Calculations on the reaction Ti-O + NH3 → Ti-NH2 + H-O of one molecule with one Ti-O bond in amorphous TiSi2O6 (at one 2.18 Å bond picked for a low product, with the attacked Ti bonded to 6 O, and the leaving O to 3 Ti at angles of 92° and 98° to the bond, before the molecule comes) with r2SCAN+rVV10 (remark: a learned potential made the glass) yield a net charge on the attacked Ti by Bader partitioning of 2.30 e and a leaving O Bader charge of -1.17 e.